Computed values

MgV2O2F8 (space group C2/m), +2% biaxial strain in the (001) plane, other dimensions held | HSE06+D3 | mean distance to the nearest neighbour 1.756 Å | shortest distance from O to its first shell of neighbours 1.544 Å | longest distance from O to its first shell of neighbours 1.544 Å
cubic perovskite SrTaO$_{3}$ (space group Pm$\bar{3}$m, No. 221), +4.5% equibiaxial strain in (110), other strain components zero | DFT (r2SCAN) | mean distance to the nearest neighbour 2.228 Å | shortest distance from Ta to its first shell of neighbours 2.062 Å | longest distance from Ta to its first shell of neighbours 2.107 Å